{"formula": "tetragonal Ga₂SiS", "sg": "I4̄2d", "xc": "Boltzmann equation in r2SCAN", "share of the lattice thermal conductivity that is tunnelling between modes at 300 K by the Boltzmann equation in r2SCAN [%]": 1.38, "ratio of the best direction's lattice thermal conductivity to the worst's at 300 K by the Boltzmann equation in r2SCAN": 1.05, "lattice thermal conductivity in its worst direction at 300 K by the Boltzmann equation in r2SCAN [W/(m K)]": 12.91, "mean width of the phonons, as a share of their frequency, at 300 K by the Boltzmann equation in r2SCAN [%]": 1.45, "mean lattice thermal conductivity at 300 K by the Boltzmann equation in r2SCAN [W/(m K)]": 13.11}